Simulation summary

formula, symmetry, theory, cohesive energy by AFQMC [eV per atom], share of the cohesive energy that comes from correlation [%], measured
AlPO4, I-4, AFQMC on cohesion (with the RPA's size correction), 5.90, 32, -
delafossite silver indium oxide, -, AFQMC on cohesion (with the RPA's size correction), 3.99, 50, -
cristobalite-type boron phosphate, -, AFQMC on cohesion (with the RPA's size correction), 5.94, 33, -
sapphire (alumina), -, AFQMC on cohesion (with the RPA's size correction), 6.46, 30, "cohesive energy = 6.38 eV per atom (rhombohedral, atomization enthalpy at 298 K, thermochemical cycle)"
BeClF, Pna21, AFQMC on cohesion (with the RPA's size correction), 4.51, 21, -
AgZnF5, "P-1, triclinic", AFQMC on cohesion (with the RPA's size correction), 2.83, 47, -
CsAgF4, C2/m, AFQMC on cohesion (with the RPA's size correction), 2.92, 51, -
AgAsO3, "R-3, rhombohedral", AFQMC on cohesion (with the RPA's size correction), 3.88, 59, -
zinc-blende GaN, F-43m, AFQMC on cohesion (with the RPA's size correction), 4.57, 46, GaN (P63mc): cohesive energy = 205.6 kcal/mol (atomization energy per formula unit)
Rb2CdF4, I4/mmm, AFQMC on cohesion (with the RPA's size correction), 3.61, 30, -
KAs2, "C2/m, monoclinic", AFQMC on cohesion (with the RPA's size correction), 2.71, 62, -
α-sodium aluminate, -, AFQMC on cohesion (with the RPA's size correction), 5.39, 32, -
strontium hydroxide bromide, "C2/m, monoclinic", AFQMC on cohesion (with the RPA's size correction), 4.28, 28, -
magnesium cyanamide, "R-3m, rhombohedral", AFQMC on cohesion (with the RPA's size correction), 5.40, 38, -
PbCdTeO6, "P312, trigonal", AFQMC on cohesion (with the RPA's size correction), 3.74, 61, -
B1 rubidium hydride, -, AFQMC on cohesion (with the RPA's size correction), 1.84, 34, cohesive energy = 1.82 eV per atom
LiSrN, "P42/mmc, tetragonal", AFQMC on cohesion (with the RPA's size correction), 3.29, 53, -
BaSnN2, "I-42d, tetragonal", AFQMC on cohesion (with the RPA's size correction), 4.19, 57, -
Li2CaBeN2, Pnnm, AFQMC on cohesion (with the RPA's size correction), 3.88, 41, -
MgBe2P2, "P-3m1, trigonal", AFQMC on cohesion (with the RPA's size correction), 3.75, 38, -
B1 aluminum nitride, -, AFQMC on cohesion (with the RPA's size correction), 5.66, 38, "AlN (wurtzite, P63mc): cohesive energy = 5.835 eV per atom"
Li4BaP2, "R-3m, rhombohedral", AFQMC on cohesion (with the RPA's size correction), 3.17, 40, -
β-silicon nitride, -, AFQMC on cohesion (with the RPA's size correction), 6.09, 36, "Si3N4 (α, P31c): cohesive energy = 3993.2 kJ/mol"
NaBeBO3, "P-1, triclinic", AFQMC on cohesion (with the RPA's size correction), 5.80, 26, -